## Cu₆Cd₅PdAl₆S₁₈ (space group Cm)
r2SCANh results
E_form: -0.88 eV per atom

## (111̄)-oriented ordered CuIn₀.₅Al₀.₅Se₁.₅S₀.₅ surface (space group P1)
DFT (r2SCAN) results
surface energy: 0.47 J/m^2

## LiNd₃CuTa(Te₂O₆)(SO₄)₄(TeO₃)₂ (space group P1)
r2SCAN+U results
remark: 4f moments left out
magnetic moment per atom: 0.00 Bohr magnetons per atom

## HgBe3Te4 (space group P-4m2)
r2SCAN+rVV10 results
density ρ: 6.09 g cm⁻³
E_hull (compound itself excluded from the hull): 40 meV per atom
atomization energy per atom: 3.15 eV per atom

## Co2Ni (space group Immm)
DFT (r2SCAN) results
E_form: 0.02 eV per atom

## VZn₃Ga₃ (space group R3̄m)
DFT (r2SCAN) results
E_form: -0.13 eV per atom

## MoIr₅Pt₂ (space group R3̄m)
DFT (r2SCAN) results
shear modulus: 153 GPa
E-modulus: 398 GPa

## BaCu₁₀MnSb₄S₁₃ (space group Fmm2)
hybrid DFT (HSE06) results
theoretical min. direct gap: 1.84 eV
density ρ: 4.76 g cm⁻³
E_hull (compound itself excluded from the hull): 41 meV per atom

## Cu₂BeGeS₄ (space group Pmn2₁), P on the S site
the study of a defect (r2SCAN, against HSE06's band edges) results
E_form (mid-gap Fermi level, growth conditions favoring the defect): 0.90 eV

## Li₆CdGe₃Te₂Se₄S₄ (space group Pc)
DFT (r2SCAN) results
magnetic moment per atom: 0.00 Bohr magnetons per atom

## Ti₆BN₃ (space group P2₁/m)
DFT (r2SCAN) results
density ρ: 4.96 g cm⁻³
E_hull (compound itself excluded from the hull): 97 meV per atom
atomization energy per atom: 6.22 eV per atom
N(E_F): 0.48 per eV per atom

## TlDy₁₅O₂₃(O₂) (space group P1), (113) facet
DFT (r2SCAN) results
surface energy: 1.04 J/m^2

## ZrPd₁₆Au₈Zn₁₁Al₁₂ (space group P3̄m1)
DFT (r2SCAN) results
magnetic moment per atom: 0.00 Bohr magnetons per atom

## ordered Hf₀.₂₅Ti₀.₇₅O₂ (space group P4̄m2)
r2SCAN+U results
E_form: -3.42 eV per atom

## WGa4 (space group Im-3m), (110) surface
DFT (r2SCAN) results
remark: on (110), O next to W, H to Ga
activation barrier E_a for dissociative adsorption of H₂O(g) calculated with the r2SCAN functional: 0.14 eV
r2SCAN H₂O* dissociation barrier: 0.59 eV
energy of the H₂O dissociation transition state with the r2SCAN functional: 0.14 eV

## Cs₂Y₂Ti₃O₁₀ (space group P1̄)
r2SCAN+U+rVV10 results
shear modulus: 47 GPa
E-modulus: 116 GPa

## (011̄8)-oriented InSn₄Te₂ surface (space group R3m)
DFT (r2SCAN) results
remark: may be polar
surface energy: 0.47 J/m^2

## BaLa₃Ga₄ (space group Pmmn)
r2SCAN+rVV10 results
density ρ: 5.91 g cm⁻³
E_hull (compound itself excluded from the hull): 36 meV per atom
atomization energy per atom: 4.00 eV per atom
N(E_F): 0.74 per eV per atom

## orthorhombic lithium magnesium nitride, elements: metals
DFT (r2SCAN) results
E_form of the lowest-energy stoichiometric antisite pair: 0.56 eV

## BiMg₃Al₅Te₉ (space group P1)
r2SCAN+rVV10 results
E-modulus: 43 GPa

## Ag₂BiO₄ (space group P4₃)
DFT (r2SCAN) results
V/N: 13.3 A^3/atom

## calcium pyroantimonate (space group Fd3̄m), Cu interstitial
DFT (r2SCAN) results
excess volume of the cell with one added Cu atom over the pristine cell: 20.4 Å³
change in total magnetic moment of the cell on adding one Cu atom: 0.00 Bohr magnetons

## TaAsO5 (space group C2)
DFT (r2SCAN) results
density ρ: 5.28 g cm⁻³
E_hull (compound itself excluded from the hull): 22 meV per atom
atomization energy per atom: 5.78 eV per atom

## PbGeS4 (space group P21/c), (010) surface
DFT (r2SCAN) results
surface energy: 0.04 J/m^2